DFT results

α-quartz SiO$_{2}$(0001) with 9.7 geminal OH groups per nm², etch step (*O)2SiF2 + HCl(g) → (*O)SiClF2 + *OH (HCl breaking the Si-O back bond), lateral cell area of 1.44 nm²
functional: r2SCAN+rVV10
remark: the saddle covers only a later part of the step
transition-state Bader charge of the reacting O atom: -1.52 e
transition-state Bader charge of the reacting Si atom: 3.31 e
transition-state Bader charge of the reacting Cl atom: -0.77 e
transition-state Bader charge of the reacting H atom: 0.65 e